| compound | space group | system | theory | remark | result | measured |
|---|---|---|---|---|---|---|
| TiCu | R-3m | - | WC | - | average DOS within approximately ±0.2 eV of the Fermi level 1.117 states/eV per atom; average v_F 3.483 10⁵ m/s | - |
| NiPt2IrSi2 | No. 166 | - | GGA-PBE | - | average DOS within approximately ±0.2 eV of the Fermi level 0.601 states/eV per atom | - |
| VN | No. 194 | under biaxial strain of +1% in the (0001) plane, other dimensions fixed | DFT-LDA | - | average DOS within approximately ±0.2 eV of the Fermi level 0.421 states/eV per atom; average v_F 2.830 10⁵ m/s | - |
| AlZr3N | No. 63 | - | GGA-PBE | - | average DOS within approximately ±0.2 eV of the Fermi level 0.601 states/eV per atom | - |
| Mn6O | P-31m | - | GGA-PBEsol | - | average DOS within approximately ±0.2 eV of the Fermi level 1.142 states/eV per atom | - |
| SnCu2Ag | No. 216 | lattice fixed to that of AgCu2Ga | r²SCAN+rVV10 | - | average DOS within approximately ±0.2 eV of the Fermi level 0.185 states/eV per atom; average v_F 14.01 10⁵ m/s | - |
| antiperovskite InSc3B | No. 221 | under 6 GPa | GGA-PBEsol | - | average DOS within approximately ±0.2 eV of the Fermi level 1.105 states/eV per atom | - |
| ordered Sn0.5Ge0.25Si0.25 | No. 160 | [0001] axis strained uniaxially by -2% | GGA-PBEsol | - | average DOS within approximately ±0.2 eV of the Fermi level 0.187 states/eV per atom; E(ε) − E(0) 3.061 meV per atom; uniaxial stress σ (positive in tension) -1.660 GPa | - |
| TiNbPb2O6 | No. 123 | (110)-plane biaxial strain: +2.4% | DFT-LDA | doubtful: the k-mesh, or the interpolation on it, may be too coarse | average DOS within approximately ±0.2 eV of the Fermi level 0.235 states/eV per atom | - |
| Mn3Si | No. 225 | - | LDA (VWN) | - | average DOS within approximately ±0.2 eV of the Fermi level 1.146 states/eV per atom; average v_F 1.691 10⁵ m/s; spin polarization near the Fermi level 59.21 %; largest on-site spin moment 1.926 Bohr magnetons | ordered moment = 0.19 μB (DO3, for Mn, A,C site) |
| CdPbAsCl | P3m1 | at 4.5 GPa | r2SCAN meta-GGA | - | average DOS within approximately ±0.2 eV of the Fermi level 0.172 states/eV per atom | - |
| BaSnN3 | Pm-3m | at 3 GPa | GGA-PBE | - | average DOS within approximately ±0.2 eV of the Fermi level 1.153 states/eV per atom | - |